Simulation summary

Si(111)/SiO₂ interface (model A) with Si hopping via O-Si⁴⁺-O around site 12 (θ(Si-O-Si) = 133°, 130°) / HSE06 (CP2K, on relaxed structures) / energy of formation relative to the atom in the silicon crystal: 4.72 eV / migration barrier E_m: 0.0888 eV
interfacial P jump in Si(110)/SiO₂ (model C, O-Si⁴⁺-O route around site 5, ∠Si-O-Si 129°/154°, strain ε = +3.0%) / PET-MAD (a learned potential) / energy of formation relative to the atom in the silicon crystal: 3.65 eV / reaction energy ΔE for the diffusion step: -0.776 eV